Q: What does DFT (r2SCAN) give for orthorhombic Sc₆Cu₅In in Cmmm?
A: The mean Bader charge (Sc) is 1.48 e, the mean Bader charge (Cu) is -1.49 e and the mean Bader charge (In) is -1.43 e.

Task: estimate the DFT (r2SCAN) result for tetragonal Na₂Sc₂Sb₂O in I4/mmm.
Answer: mean Bader charge (Na) 0.83 e, mean Bader charge (Sc) 1.68 e, mean Bader charge (Sb) -1.77 e and mean Bader charge (O) -1.48 e

Task: estimate the DFT (r2SCAN) result for MgPd2ZnAl2 in P-3m1.
Answer: mean Bader charge (Mg) 1.61 e, mean Bader charge (Pd) -2.05 e, mean Bader charge (Zn) -0.46 e and mean Bader charge (Al) 1.47 e

Task: estimate the DFT (r2SCAN) result for tetragonal TaAgAu in P4/nmm.
Answer: mean Bader charge (Ta) 0.56 e, mean Bader charge (Ag) 0.06 e and mean Bader charge (Au) -0.62 e

Task: estimate the r2SCAN+rVV10 result for triclinic C₁₀H₁₀O₇ in P-1.
Answer: mean Bader charge (C) 0.54 e, mean Bader charge (H) 0.32 e and mean Bader charge (O) -1.23 e

Q: What does DFT (r2SCAN) give for monoclinic PaZrN₃ in C2/m?
A: The mean Bader charge (Pa) is 2.54 e, the mean Bader charge (Zr) is 2.36 e and the mean Bader charge (N) is -1.64 e.

Q: What does DFT (r2SCAN) give for monoclinic Er₂CoGe₂ in C2/m?
A: The mean Bader charge (Er) is 1.52 e, the mean Bader charge (Co) is -0.70 e and the mean Bader charge (Ge) is -1.16 e.

Task: estimate the DFT (r2SCAN) result for tetragonal La₂MnRh₃Sn₄ in P-4m2.
Answer: mean Bader charge (La) 1.58 e, mean Bader charge (Mn) 0.44 e, mean Bader charge (Rh) -1.11 e and mean Bader charge (Sn) -0.06 e

Q: What does DFT (r2SCAN) give for SrRhGe3 in I4mm?
A: The mean Bader charge (Sr) is 1.39 e, the mean Bader charge (Rh) is -0.87 e and the mean Bader charge (Ge) is -0.17 e.

Q: What does r2SCAN+U give for orthorhombic NaCo₂CrF₈ in Cmmm?
A: The mean Bader charge (Na) is 0.90 e, the mean Bader charge (Co) is 1.57 e, the mean Bader charge (Cr) is 2.08 e and the mean Bader charge (F) is -0.76 e.

Task: estimate the DFT (r2SCAN) result for BiSc4TeSe2 in P2/m.
Answer: mean Bader charge (Bi) -1.53 e, mean Bader charge (Sc) 1.55 e, mean Bader charge (Te) -1.38 e and mean Bader charge (Se) -1.65 e

Q: What does DFT (r2SCAN) give for cubic Ba₃Ta₄O₁₂ in Im-3m?
A: The mean Bader charge (Ba) is 1.57 e, the mean Bader charge (Ta) is 2.81 e and the mean Bader charge (O) is -1.33 e.

Q: What does r2SCAN+U give for monoclinic SrZnPuO₅ in C2/c?
A: The mean Bader charge (Sr) is 1.66 e, the mean Bader charge (Zn) is 1.34 e, the mean Bader charge (Pu) is 2.70 e and the mean Bader charge (O) is -1.14 e.

Q: What does DFT (r2SCAN) give for orthorhombic La₂Ni₂Ga in Cmmm?
A: The mean Bader charge (La) is 1.28 e, the mean Bader charge (Ni) is -0.83 e and the mean Bader charge (Ga) is -0.89 e.

Task: estimate the DFT (r2SCAN) result for orthorhombic CaLaGa₃O₇ in Cmm2.
Answer: mean Bader charge (Ca) 1.65 e, mean Bader charge (La) 2.24 e, mean Bader charge (Ga) 1.88 e and mean Bader charge (O) -1.36 e

Task: estimate the DFT (r2SCAN) result for orthorhombic Sr₂Ga₅Ge in Cmcm.
Answer: mean Bader charge (Sr) 1.36 e, mean Bader charge (Ga) -0.33 e and mean Bader charge (Ge) -1.07 e

Task: estimate the DFT (r2SCAN) result for monoclinic Ni₂Zn₂Ga in C2/m.
Answer: mean Bader charge (Ni) -0.30 e, mean Bader charge (Zn) 0.18 e and mean Bader charge (Ga) 0.25 e

Task: estimate the DFT (r2SCAN) result for monoclinic Ni₈Ir₂Ge in C2/m.
Answer: mean Bader charge (Ni) 0.08 e, mean Bader charge (Ir) -0.39 e and mean Bader charge (Ge) 0.17 e

Q: What does DFT (r2SCAN) give for YPt3Sb in I4mm?
A: The mean Bader charge (Y) is 1.87 e, the mean Bader charge (Pt) is -0.78 e and the mean Bader charge (Sb) is 0.47 e.

Q: What does r2SCAN+rVV10 give for Cs3Dy2YS6 in C2/m?
A: The mean Bader charge (Cs) is 0.79 e, the mean Bader charge (Dy) is 1.97 e, the mean Bader charge (Y) is 2.04 e and the mean Bader charge (S) is -1.39 e.

Q: What does DFT (r2SCAN) give for La6AgGa in I4/mmm?
A: The mean Bader charge (La) is 0.48 e, the mean Bader charge (Ag) is -1.36 e and the mean Bader charge (Ga) is -1.52 e.

Q: What does DFT (r2SCAN) give for cubic GaV₄Te₄Se₄ in F-43m?
A: The mean Bader charge (Ga) is 0.63 e, the mean Bader charge (V) is 1.26 e, the mean Bader charge (Te) is -0.59 e and the mean Bader charge (Se) is -0.83 e.

Task: estimate the DFT (r2SCAN) result for Na2TlCdF8 in Pmmm.
Answer: mean Bader charge (Na) 0.91 e, mean Bader charge (Tl) 1.98 e, mean Bader charge (Cd) 1.60 e and mean Bader charge (F) -0.68 e

Q: What does r2SCAN+rVV10 give for triclinic C₁₅H₂₆O₃S in P1?
A: The mean Bader charge (C) is 0.07 e, the mean Bader charge (H) is 0.06 e, the mean Bader charge (O) is -1.23 e and the mean Bader charge (S) is 1.16 e.

Q: What does r2SCAN+rVV10 give for monoclinic Cs₂Tm₂US₆ in C2/m?
A: The mean Bader charge (Cs) is 0.82 e, the mean Bader charge (Tm) is 1.98 e, the mean Bader charge (U) is 2.14 e and the mean Bader charge (S) is -1.29 e.

Q: What does DFT (r2SCAN) give for cubic LaPdF₆ in Fm-3m?
A: The mean Bader charge (La) is 2.40 e, the mean Bader charge (Pd) is 1.70 e and the mean Bader charge (F) is -0.68 e.

Task: estimate the DFT (r2SCAN) result for tetragonal La₆Fe₁₃Sn in I4/mcm.
Answer: mean Bader charge (La) 1.02 e, mean Bader charge (Fe) -0.31 e and mean Bader charge (Sn) -2.02 e

Q: What does DFT (r2SCAN) give for MnPd6Cu in P4/mmm?
A: The mean Bader charge (Mn) is 0.99 e, the mean Bader charge (Pd) is -0.22 e and the mean Bader charge (Cu) is 0.31 e.

Task: estimate the DFT (r2SCAN) result for rhombohedral Ba₂Mg₂Al₁₅ in R-3m.
Answer: mean Bader charge (Ba) 1.08 e, mean Bader charge (Mg) 1.52 e and mean Bader charge (Al) -0.34 e

Q: What does DFT (r2SCAN) give for tetragonal Pt₈Al₂₁ in I4₁/a?
A: The mean Bader charge (Pt) is -4.55 e and the mean Bader charge (Al) is 1.73 e.

Task: estimate the r2SCAN+rVV10 result for triclinic PtSe₂F in P-1.
Answer: mean Bader charge (Pt) 0.08 e, mean Bader charge (Se) 0.28 e and mean Bader charge (F) -0.64 e

Q: What does DFT (r2SCAN) give for orthorhombic lithium orthothiostannate?
A: The mean Bader charge (Li) is 0.89 e, the mean Bader charge (Sn) is 1.60 e and the mean Bader charge (S) is -1.29 e.